First-principles data

Formula  Case  Functional  Remark  Transition level above valence band of Si (+1/0) [eV]  Transition level above valence band of Si (0/-1) [eV]
Si-site Au complexed with H in the vicinity of the Si(001)–SiO₂ interface  3.6 Å into the Si from interface 1  HISS  one site in one model; not checked against measurements  0.01  0.99